DFT results

optB88-vdW predicts that the La-Co-Al compound LaCo4Al [Cmmm] has a calculated band gap of 0.00 eV.
MS0 predicts that the Pt-Pd compound PtPd3 [P-6m2] has an atomic volume of 14.6 Å^3/atom.